IrCoGeSi (space group P21, no. 4), (001) surface, 9.6 Å slab / optB88-vdW / WF 4.5 eV
MgCdS2 (space group P3m1, no. 156), neutral Mg vacancy, 36-site supercell, all Δμ = 0 relative to the elemental phases / r²SCAN / defect formation energy 6.5 eV
NiSi2 (space group Fm-3m), (110) surface, 11.4 Å film / GGA-PBE / average DOS within approximately ±0.2 eV of the Fermi level 0.260 states/eV per atom
CdS (space group R3m, no. 160), In substitutional on Cd, 1-in-16 doping, with -0.75% equibiaxial strain parallel to (111) / r²SCAN / substitution energy E_sub 1.0 eV
AuCu2Sn (space group Cmcm, no. 63) / PET-OMAD-S (machine-learned potential) / V/N 16 A^3/atom
Zn6Te5Se (space group P31m, no. 157), In substitutional on Zn (site 3 of 3), In doping level: 5.56% / r²SCAN (remark: doubtful: the moment doesn't fit the electron count, so bands are partly filled on this k-mesh) / total spin moment per cell 0.719 μ_B / highest spin magnetic moment among all atomic sites 0.151 μ_B
D023 ZrAl3 (space group I4/mmm, no. 139), Hg substitutional on Al (site 3 of 3), Hg doping level: 16.7% / WC / average DOS within approximately ±0.4 eV of the Fermi level 0.341 states/eV per atom
InBNSb (space group P3m1, no. 156), Si substitutional on N, 25% Si-doped, at a (0001) biaxial strain of -1.2% (ordered structure's axes) / r2SCAN+D3(BJ) / average DOS within approximately ±0.4 eV of the Fermi level 0.150 states/eV per atom
ScCu2InO4 (space group P-3m1, no. 164), (11-20) surface, 4.8 Å slab / WC (remark: doubtful: it includes the strain energy of another functional's geometry) / surface energy σ 1.2 J m-2
Ga2S3 (space group R-3c, no. 167), (11-20) surface, 9.3 Å slab / PW91 / valence band maximum below the vacuum level 6.4 eV
Na2MgZnAs2 (space group P-4m2, no. 115), neutral Na on the Mg site, biaxially strained by -2% in the (001) plane, supercell of 24 atoms, pure-element chemical potentials / GGA-PBEsol / defect formation energy 1.3 eV
HfTiO4 (space group P21212, no. 18), (010) surface, 5.1 Å slab / GGA-PBEsol / surface energy σ 1.2 J m-2
Sn3O4 (space group P42/mbc) / r²SCAN / V/N 17 A^3/atom
PtNi2CuAl6 (space group P3m1, no. 156) / PET-OMat-S (machine-learned potential) / elastic stiffness c44 72.60 GPa / Poisson's ratio (Hill) 0.255 / polycrystalline longitudinal sound velocity 6.122 km s⁻¹ / v_t (polycrystal) 3.510 km s⁻¹ / Debye temperature (elastic) 473.2 K
AlB2-type YB2 / LDA / average DOS within approximately ±0.4 eV of the Fermi level 0.350 states/eV per atom
CsCd4As3 (space group R-3m), neutral Cd vacancy (4-fold site), 32-atom cell, from the pure elements / r²SCAN / defect formation energy 1.3 eV